ωB97X-D3(BJ) run on gas-phase oxidative addition NbHCp2 + SiH2Cl2 → NbH(SiH2Cl)Cp2Cl finished: Hirshfeld partial charge on the Nb atom of the first reactant = 0.39 e, r(Si-Cl) for the reacting bond of reactant 2 = 2.04 Å, Si-Cl Mayer BO (reacting bond, reactant 2) = 1.18, Hirshfeld charge on Si in the second reactant = 0.35 e
ωB97X-D3(BJ) run on the gas-phase oxidative addition NbHCp2 + SiH4 → NbH2(SiH3)Cp2 finished: Hirshfeld partial charge on the Nb atom of the first reactant = 0.39 e, r(Si-H) for the reacting bond of reactant 2 = 1.48 Å, Si-H Mayer BO (reacting bond, reactant 2) = 0.96, Hirshfeld charge on Si in the second reactant = 0.29 e